Calculated properties

Task: estimate the GGA-PBEsol result for CrGa in #166.
Answer: density ρ 7.54 g/cm^3, E_hull (compound itself excluded from the hull) 133 meV atom⁻¹ and electronic DOS g(EF) 0.77 per eV per atom

Task: estimate the r²SCAN result for MgVO2(10-17) in #166 (remark: may be polar).
Answer: specific surface energy 1.7 J m-2

Q: What does r²SCAN+U give for Au5VO4 in I-4m2?
A: The max. atomic moment is 1.33 μB, the magnetization is 0.13 T, the absolute value of the spin polarization at EF is 68 % and the FM stabilisation energy against the most favourable competing order is 7 meV per magnetic atom.

Q: What does r²SCAN give for Li3FeN2 in #122?
A: The atomic volume is 9 Å3/atom.

Task: estimate the r²SCAN+rVV10 result for Fe7Ge(211) in #229.
Answer: specific surface energy 2.7 J m-2

Q: What does r²SCAN+U give for Be4Al5V3O16 in #31?
A: The atomic volume is 9 Å3/atom.

Q: What does r²SCAN give for Ga2ReN3 in Cmc21?
A: The formation energy per atom is -0.1 eV atom⁻¹.

Q: What does r²SCAN+rVV10 give for Cu2(O2)(SeO4) in #13?
A: The calculated Eg (direct) is 1.04 eV.